Calculated properties

crystal & space group & theory & remark & energy of mixing from SrCaW2O8 and SrCaMo2O8 in the I-4 structure [meV/atom] \\
\hline
SrCaMoWO8 & I-4, No. 82 & PBEsol & doubtful: it includes the strain energy of another functional's geometry & -0.570 \\